Compound & Space group & Case & Functional & Remark & Result \\
\hline
rhombohedral V3C2 & R-3c, no. 167 & neutral carbon monovacancy, supercell of 40 atoms & DFT-r2SCAN & - & mean outward relaxation of the nearest neighbours around the defect 0.008 angstrom; maximum host-atom displacement Δr_max 0.123 angstrom \\
tetragonal Cu2InO4 & I4_1/a, no. 88 & neutral helium interstitial, supercell of 28 atoms & DFT-r2SCAN & - & electronic density of states near the Fermi level (within about 0.4 eV) 0.204 states/eV per atom; spin polarization around the Fermi energy 50.32 %; largest single-site spin moment (m_max) 0.563 Bohr magnetons \\
trigonal Ni6Au2Cu2In5 & P3m1, no. 156 & - & DFT-r2SCAN & - & electronic density of states near the Fermi level (within about 0.4 eV) 0.557 states/eV per atom \\
monoclinic ordered NaSbSe0.5S1.5 & Pm, no. 6 & - & TASK & doubtful & me* 0.33 mₑ \\